Simulation summary

At the r²SCAN level, an ordered alloy with Sc on 1 of 2 Ga sites in GaN (P63mc) (wurtzite structure, neutral GaScN2 cell of symmetry P3m1, Sc fills whole (0001) planes, in shear on (10-10) along [-12-10], other stresses relaxed) shows a separation of the gallium–nitrogen neighbours most extended by the load when sheared to 17.5% strain of 2.091 Å, a separation of the gallium–nitrogen neighbours most extended by the load when sheared to 21% strain of 2.102 Å and a separation of the gallium–nitrogen neighbours most extended by the load when sheared to 24.5% strain of 2.108 Å.